Crystal & Space group & Case & Method & Remark & Result & lab value \\
\hline
monoclinic Hf$_2$Ti$_2$VSi$_3$ (hafnium titanium vanadium silicide) & Pm & +0.75% biaxial strain in the (010) plane & DFT-PBE & - & a 5.249 Å; b-axis lattice constant 3.675 Å; c-axis lattice parameter 6.914 Å; density ρ 7.324 g cm⁻³; nearest-neighbor distance averaged over all atoms 2.551 Å; shortest center-to-vertex distance in the Hf coordination polyhedron 2.683 Å & - \\
cubic ordered Ge$_{0.5}$Si$_{0.5}$O$_2$ & F$\bar{4}$3m & - & SevenNet-l3i5 (machine-learned potential) & - & min. optical phonon freq. at Γ (imag. as negative) -123.2 cm-1 & - \\
tetragonal zirconia (ZrO$_2$) & I4$_1$/amd & on the lattice of TiO2 & DFT-PBEsol & - & electron band mass 0.46 m_e & - \\
monoclinic ordered Ge$_{1.5}$Si$_{1.5}$N$_4$ & C2 & +1% biaxial strain in the (010) plane & DFT-PBEsol & doubtful & hole conductivity effective mass (directional harmonic mean) 1.366 m_e & - \\
cubic nickel monosilicide (NiSi) & F$\bar{4}$3m & - & DFT-PBE & - & density ρ 4.223 g cm⁻³; nearest-neighbor distance averaged over all atoms 2.229 Å; a 5.149 Å; minimum Ni–neighbor distance d$_{min}$ 2.229 Å & NiSi (orthorhombic, Pnma): density 5.97 g/cm³ (calculated from X-ray lattice constants) \\
monoclinic PtPdNi$_2$Si$_4$ (platinum palladium nickel silicide) & Pm & -1.2% biaxial strain in the (010) plane & DFT-PBE & - & longest Si–X distance (X = first-shell neighbor) 2.642 Å; out-of-plane strain normal to (010) 1.695 % & - \\
indium nitride (InN) & - & -0.75% biaxial strain in the (0001) plane & DFT-PBEsol & - & out-of-plane strain normal to (0001) 0.592 % & - \\
HfVSe4 & C2/m & - & DFT-PBE & - & net spin moment 0.19 μB per atom & - \\
rhombohedral ordered Mg$_{0.2}$Zn$_{0.8}$O & R3m & +3% biaxial strain in the (0001) plane & DFT-PBE & - & out-of-plane strain normal to (0001) -2.180 % & - \\
ilmenite-type magnesium metastannate & R$\bar{3}$ & - & PBE+D3(BJ) & - & G$_{VRH}$ 76.51 GPa; VRH Young's modulus 193.9 GPa; elastic stiffness c11 272.2 GPa; elastic stiffness c12 109.9 GPa; elastic stiffness c13 71.79 GPa & - \\
tetragonal PbSn$_4$S$_5$ (lead tin sulfide) & I4/mmm & +1.6% biaxial strain in the (001) plane & DFT-HSE06 & - & calculated E$_g$ (direct) 0.283 eV & - \\
trigonal SiGe$_{11}$ & P3m1 & - & PET-OMAD-S (machine-learned potential) & - & cell volume per atom 22.5 Å^3/atom & - \\
cubic EuSrHfZrO$_6$ & F$\bar{4}$3m & - & DFT-PBE & - & maximum local spin moment 6.660 μB & - \\
monoclinic Ga$_2$Al$_2$P$_3$As & Cm & +1% uniaxial strain along [001] & PET-OMAD-S (machine-learned potential) & - & cell volume per atom 21.0 Å^3/atom & - \\
Fe7Sn4 & P-6m2 & - & DFT-PBE & - & net spin moment 1.40 μB per atom & - \\
CsLiS & P63/mmc & - & PET-OMAD-S+D3(BJ) (machine-learned potential) & - & elastic stiffness c44 18.49 GPa; isotropic Poisson ratio (VRH) 0.225; longitudinal wave speed c$_L$ in a polycrystal 3.717 km s⁻¹; speed of sound (shear waves, polycrystal) 2.214 km s⁻¹; Debye temperature from elastic constants 249.5 K & - \\
tetragonal CaCdBe$_6$S$_8$ (calcium cadmium beryllium sulfide) & P$\bar{4}$2m & - & MACE-MPA-0 (machine-learned potential) & - & elastic stiffness c44 17.62 GPa; isotropic Poisson ratio (VRH) 0.357; longitudinal wave speed c$_L$ in a polycrystal 6.105 km s⁻¹; speed of sound (shear waves, polycrystal) 2.883 km s⁻¹; Debye temperature from elastic constants 370.9 K & - \\
tetragonal cadmium orthosilicate (Cd$_2$SiO$_4$) & I4/mmm & - & MACE-MPA-0 (machine-learned potential) & - & ΔH$_f$ -1.71 eV/atom & - \\
trigonal NbSi$_5$C$_6$ & P3m1 & - & WC & - & mean density of states in a window of roughly ±0.4 eV centred on E$_F$ 0.175 states/eV per atom & - \\
orthorhombic Cd$_2$SnMgO$_4$ (cadmium tin magnesium oxide) & Pmm2 & - & DFT-PBE & - & hole conductivity effective mass (directional harmonic mean) 2.625 m_e & - \\
HfWVC3 & P-3m1 & at 15 GPa & SCAN & - & mean density of states in a window of roughly ±0.4 eV centred on E$_F$ 0.380 states/eV per atom & - \\
rhombohedral ordered KAl$_{1.5}$Ga$_{1.5}$ & R3m & on the lattice of K2In3Ga3 & DFT-PBEsol & - & nearest-neighbor distance averaged over all atoms 2.855 Å; Al-site bond length averaged over the 14 nearest neighbours 3.415 Å & - \\
Sc2Sb2SeS3Te2 & - & sheet & DFT-PBEsol & doubtful & IP 6.10 eV & - \\
monoclinic ZrGeSiO$_6$ & P2 & - & HSE06@PBE & - & calculated E$_g$ (direct) 6.353 eV & - \\
hexagonal NbCo intermetallic & P$\bar{6}$m2 & - & LDA (VWN) & - & net spin moment 0.27 μB per atom & - \\
tetragonal PbHfO$_2$S & P4/mmm & at 6 GPa & DFT-PBE & - & a 4.081 Å; c-axis lattice parameter 5.066 Å; density ρ 8.849 g cm⁻³; nearest-neighbor distance averaged over all atoms 2.308 Å; shortest center-to-vertex distance in the S coordination polyhedron 2.533 Å; longest S–X distance (X = first-shell neighbor) 2.886 Å & - \\
cubic Cs$_2$MoNaF$_6$ (cesium molybdenum sodium fluoride) & Fm$\bar{3}$m & +2.4% biaxial strain in the (111) plane & optB86b-vdW & - & net spin moment 0.30 μB per atom & - \\
monoclinic ordered WS$_{1.5}$Se$_{0.5}$ & Cm & -1.5% uniaxial strain along [010] & DFT-PBE & - & calculated E$_g$ 0.91 eV & - \\
B4Co4Tm & P4_2/nmc & - & DFT-PBE & - & ΔH$_f$ -0.52 eV/atom & - \\
tetragonal Y$_3$Si$_6$N$_{11}$ & P4bm & - & DFT-r2SCAN & - & calculated E$_g$ (direct) 3.530 eV & - \\
tetragonal KLaHf$_2$O$_6$ (potassium lanthanum hafnium oxide) & P4/mmm & - & DFT-PBEsol & - & calculated E$_g$ (direct) 3.568 eV & - \\
hexagonal CoCu intermetallic & P$\bar{6}$m2 & -0.8% biaxial strain in the (11-20) plane & SevenNet-l3i5 (machine-learned potential) & - & strain-induced change in total energy 1.439 meV per atom; ⟨σ$_∥$⟩ (tension positive) -2.498 GPa & - \\